At the PET-OMAD-S+D3(BJ) (machine-learned potential) level, MgLiVO4 (Cmcm) shows a lowest q = 0 optical phonon frequency ν_opt (minus sign if imaginary) of 104.0 cm-1.
At the r²SCAN level, T′-phase La2CuO4 (under biaxial strain of -0.75% in the (100) plane) shows a lowest q = 0 optical phonon frequency ν_opt (minus sign if imaginary) of 126.6 cm-1.
At the r²SCAN level, Zn3PBrI2 (Pm) shows a lowest q = 0 optical phonon frequency ν_opt (minus sign if imaginary) of 37.95 cm-1, a mean electronic dielectric constant ε∞ of 5.091 and a long-wavelength refractive index n∞ averaged over polarisation directions of 2.256.
At the PBEsol level, ZnGa2SiAs4 (I-42m) shows a lowest q = 0 optical phonon frequency ν_opt (minus sign if imaginary) of 73.02 cm-1.
According to PBEsol, CaC2-type BaO2 (applied [001]–[110] shear of +2.4%) has a lowest q = 0 optical phonon frequency ν_opt (minus sign if imaginary) of 161.3 cm-1, a mean electronic dielectric constant ε∞ of 3.678 and a long-wavelength refractive index n∞ averaged over polarisation directions of 1.918. As measured, unstrained BaO2 (I4/mmm) has a refractive index of 1.85 (at 589 nm, greatest principal value).
At the PBEsol level, KIn2 (Imma) shows a lowest q = 0 optical phonon frequency ν_opt (minus sign if imaginary) of 54.51 cm-1.
At the HSE06 level, LiC2O2 (C2/m) shows a lowest q = 0 optical phonon frequency ν_opt (minus sign if imaginary) of 89.00 cm-1.
At the PBEsol level, SrTa2O6 (P4/mmm) shows a lowest q = 0 optical phonon frequency ν_opt (minus sign if imaginary) of 67.87 cm-1, a mean electronic dielectric constant ε∞ of 5.265, a long-wavelength refractive index n∞ averaged over polarisation directions of 2.295 and a refractive index difference ne − no of -0.015.
According to MACE-MPA-0 (machine-learned potential), Rh2CuSi (P4/mmm) has a lowest q = 0 optical phonon frequency ν_opt (minus sign if imaginary) of 108.4 cm-1.
According to PBEsol+D3(BJ), zinc-blende GaN (applied [110]–[001] shear of +4.5%) has a lowest q = 0 optical phonon frequency ν_opt (minus sign if imaginary) of 539.0 cm-1, a mean electronic dielectric constant ε∞ of 5.947 and a long-wavelength refractive index n∞ averaged over polarisation directions of 2.439. In the lab, unstrained GaN (zinc blende, F-43m) shows an electronic permittivity of 5.35 (single crystal, 300 K). In the lab, unstrained GaN (zincblende, F-43m) shows a refractive index of 2.3 (at 1550 nm).
At the r²SCAN level, LiCdInSe3 (Cm) (under biaxial strain of +1.2% in the (001) plane) shows a lowest q = 0 optical phonon frequency ν_opt (minus sign if imaginary) of 48.50 cm-1, a mean electronic dielectric constant ε∞ of 5.747 and a long-wavelength refractive index n∞ averaged over polarisation directions of 2.397.
At the PBEsol level, Zr2ZnAl (I4/mmm) shows a lowest q = 0 optical phonon frequency ν_opt (minus sign if imaginary) of 145.6 cm-1.
According to PBEsol, WTaGe2Si2 (Amm2) has a lowest q = 0 optical phonon frequency ν_opt (minus sign if imaginary) of 117.8 cm-1, an e-ph coupling constant of 0.227 and an electron MFP at 300 K of 13.30 nm.
According to r²SCAN, RuRhInSn (F-43m) has a lowest q = 0 optical phonon frequency ν_opt (minus sign if imaginary) of 147.6 cm-1.
At the HSE06+D3(BJ) level, Cu2Bi2O2SSe (P4mm) (under uniaxial strain of +2.4% in the [001] direction, other dimensions fixed) shows a lowest q = 0 optical phonon frequency ν_opt (minus sign if imaginary) of 51.55 cm-1.
At the MACE-MPA-0+D3(BJ) (machine-learned potential) level, ZrS2 (P6_3mc) (under biaxial strain of -4.5% in the (0001) plane) shows a lowest q = 0 optical phonon frequency ν_opt (minus sign if imaginary) of 18.88 cm-1.
At the PBEsol level, AuAlS2 (R-3m) shows a lowest q = 0 optical phonon frequency ν_opt (minus sign if imaginary) of 87.87 cm-1, a mean electronic dielectric constant ε∞ of 8.085, an isotropically averaged linear thermal expansion coefficient (TEC) at 300 K of 6.330 10⁻⁶/K, a linear thermal expansivity normal to the c-axis at 300 K of 7.713 10⁻⁶/K, a linear thermal expansivity along c at 300 K of 3.564 10⁻⁶/K and an overall Grueneisen parameter (T = 300 K) of 0.750.
According to PBEsol, YPdAs (F-43m) has a lowest q = 0 optical phonon frequency ν_opt (minus sign if imaginary) of 153.7 cm-1, an average lattice thermal conductivity at 300 K of 4.967 W/m-K and an average κL at 300 K (isotopically pure) of 5.000 W/m-K.
At the PBEsol level, ScInGaN3 (P3m1) shows a lowest q = 0 optical phonon frequency ν_opt (minus sign if imaginary) of 109.8 cm-1, a mean electronic dielectric constant ε∞ of 9.524 and a long-wavelength refractive index n∞ averaged over polarisation directions of 3.086.
At the r²SCAN+D3(BJ) level, TiPtSe3Te (P3m1) (fixed HfPtSe3Te cell) shows a lowest q = 0 optical phonon frequency ν_opt (minus sign if imaginary) of 19.66 cm-1.
At the rVV10 level, NS2O (P-1) (at a pressure of 4 GPa) shows a lowest q = 0 optical phonon frequency ν_opt (minus sign if imaginary) of 44.84 cm-1.
At the PBEsol level, IrPdCuAl (F-43m) (uniaxially strained by -1% along [110]) shows a lowest q = 0 optical phonon frequency ν_opt (minus sign if imaginary) of 151.8 cm-1.
At the HSE06+D3 level, Au2N2C2SO (Pm) (under biaxial strain of +3% in the (001) plane) shows a lowest q = 0 optical phonon frequency ν_opt (minus sign if imaginary) of 43.78 cm-1.
According to PBEsol, CdAt3 (C2) has a lowest q = 0 optical phonon frequency ν_opt (minus sign if imaginary) of 22.17 cm-1, a mean electronic dielectric constant ε∞ of 7.111 and a long-wavelength refractive index n∞ averaged over polarisation directions of 2.667.